DFT results

Within r2SCAN+U+rVV10, TlCrSn2Cl8 (thallium chromium tin chloride) (space group P-1, triclinic) is found to have an energy above hull of 35 meV/atom, a density of 4.07 g/cm³ and a formation energy with spin-orbit coupling of -1.200 eV/atom.